When missing O atom near the interface of amorphous HfO2 with amorphous SiO2, atomistic model 2 (5.3 Å into the amorphous SiO2 from interface 1, total charge 0, reaction: Si-Si + H2O → Si-OH + H-Si) is calculated with RPBE + transition-state theory with a kT/h prefactor (remark: one path at one site in one model; not checked against measurements), the log10 of the ZPE-corrected forward rate constant in s⁻¹ at 125 °C is 2.8, the log10 of the ZPE-corrected forward rate constant in s⁻¹ at 400 °C is 7.1, the log10(k_rev/s⁻¹) with zero-point energy correction at 125 °C is -16.1 and the log10(k_rev/s⁻¹) with zero-point energy correction at 400 °C is -4.0.

We ran r²SCAN + transition-state theory with a kT/h prefactor on a C dangling bond with three Si back bonds near the interface of SiO2 on 4H-SiC{0001} polar faces (0.8 Å into the 4H-SiC from interface 2, the C face, (000-1), of 4H-SiC against SiO2, total charge 0, reaction: C-H → bare C + H in a nearby bond) (remark: one path at one site in one model; the same calculation in HSE06 missed its lab check) and found that its log10 of the ZPE-corrected forward rate constant in s⁻¹ at 125 °C is -31.8 and its log10 of the ZPE-corrected forward rate constant in s⁻¹ at 400 °C is -13.3.

When a Ga dangling bond (back-bonds to two As and one O) near Al2O3 on In0.5Ga0.5As(001) with a cation-terminated surface (0.5 Å into the In0.5Ga0.5As from interface 1, the upper cation-terminated (001) face of In0.5Ga0.5As against Al2O3, total charge 0, reaction: among the atoms of Ga• + NH3, a step that breaks N-H and forms Ga-H and Al-O) is calculated with r²SCAN+rVV10 + transition-state theory with a kT/h prefactor (remark: one path at one site in one model; a more direct path may be much lower; not checked against measurements), the log10 of the ZPE-corrected forward rate constant in s⁻¹ at 125 °C is -4.5 and the log10 of the ZPE-corrected forward rate constant in s⁻¹ at 400 °C is 2.8.

When V_O near the HfO2/GaAs(001) interface (Ga-terminated GaAs) (0.1 Å into the GaAs from interface 1, the upper cation-terminated (001) face of GaAs against HfO2, total charge +1, reaction: H in the O vacancy → the vacancy + H on a nearby anion) is calculated with HSE06 + transition-state theory with a kT/h prefactor (remark: one path at one site in one model; not checked against measurements), the log10 of the ZPE-corrected forward rate constant in s⁻¹ at 125 °C is -5.5, the log10 of the ZPE-corrected forward rate constant in s⁻¹ at 400 °C is 2.2, the log10(k_rev/s⁻¹) with zero-point energy correction at 125 °C is 0.1 and the log10(k_rev/s⁻¹) with zero-point energy correction at 400 °C is 5.5.

When an O vacancy near the interface of SiO2 on Si(001) (0.0 Å into the Si from interface 1, total charge 0, reaction: Si-Si + NH3 → Si-NH2 + H-Si) is calculated with HSE06 + transition-state theory with a kT/h prefactor (remark: one path at one site in one model; the bonds that change differ from those named; may include a change elsewhere in the stack; more than one step, with one saddle converged; not checked against measurements), the log10 of the ZPE-corrected forward rate constant in s⁻¹ at 125 °C is -10.1, the log10 of the ZPE-corrected forward rate constant in s⁻¹ at 400 °C is -0.5, the log10(k_rev/s⁻¹) with zero-point energy correction at 125 °C is -4.5 and the log10(k_rev/s⁻¹) with zero-point energy correction at 400 °C is 2.9.

When a Si dangling bond (backed by three Si) near the interface of Al2O3 on Si(001) (0.5 Å into the Si from interface 2, the lower (001) face of Si against Al2O3, total charge 0, reaction: Si-H + H′2 → Si-H′ + HH′) is calculated with r²SCAN+rVV10 + transition-state theory with a kT/h prefactor (remark: one path at one site in one model; the same calculation in HSE06 missed its lab check), the log10 of the ZPE-corrected forward rate constant in s⁻¹ at 125 °C is -19.0, the log10 of the ZPE-corrected forward rate constant in s⁻¹ at 400 °C is -5.7, the log10(k_rev/s⁻¹) with zero-point energy correction at 125 °C is -17.5 and the log10(k_rev/s⁻¹) with zero-point energy correction at 400 °C is -4.8.

We ran r²SCAN + transition-state theory with a kT/h prefactor on an O vacancy near the interface of amorphous SiO2 on β-Ga2O3(-201) (5.1 Å into the amorphous SiO2 from interface 1, total charge 0, reaction: Si-Si + H2O → Si-OH + H-Si) (remark: one path at one site in one model; an end point may not be fully relaxed; not checked against measurements) and found that its log10 of the ZPE-corrected forward rate constant in s⁻¹ at 125 °C is -1.4 and its log10 of the ZPE-corrected forward rate constant in s⁻¹ at 400 °C is 4.7.

We ran r²SCAN+rVV10 + transition-state theory with a kT/h prefactor on a Si dangling bond (backed by three Si) near the interface of HfSiO4 on Si(001) (0.5 Å into the Si from interface 2, the lower (001) face of Si against HfSiO4, total charge 0, reaction: Si-H + HF → Si-F + H2) (remark: one path at one site in one model; not checked against measurements) and found that its log10 of the ZPE-corrected forward rate constant in s⁻¹ at 125 °C is -3.7, its log10 of the ZPE-corrected forward rate constant in s⁻¹ at 400 °C is 3.3, its log10(k_rev/s⁻¹) with zero-point energy correction at 125 °C is -11.8 and its log10(k_rev/s⁻¹) with zero-point energy correction at 400 °C is -1.5.